Simulation summary

r²SCAN run on Pt-Ru-Zn compound Pt5RuZn4 (P4/mmm) finished: heat of formation = -0.35 eV/atom